Calculated properties

## a-InGaZnO4 cooled at a rate of 3 × 10¹² K/s, O atom (bonded to 3 In and 1 Ga; 2.88 Å from the defect) at an O vacancy holding one H (charge -1; as H on metal; the missing O was bonded to 3 Ga; nearest metals Ga at 1.9 Å, Ga at 2.4 Å, Ga at 2.5 Å, Ga at 2.7 Å and Zn at 3.4 Å)
LAK on r2SCAN geometries results
remark: such values missed their lab check; a learned potential made the glass; it may ionize in a larger cell; metals trap two of the electrons, and in HSE06 such forms are almost never as stable as charge +1
quadrupole coupling C_Q of ¹⁷O: 2.19 MHz